We ran r²SCAN on ZrTa2Nb (No. 123) (remark: metallic, and in good metals electrons carry most of the heat) and found that its bulk/shear modulus ratio is 3.27, its longitudinal sound velocity is 4.25 km/s, its shear-wave speed cs is 1.98 km/s, its Debye-averaged speed of sound is 2.23 km/s, its Debye temperature is 248 K and its κL,min is 0.64 W/(m K).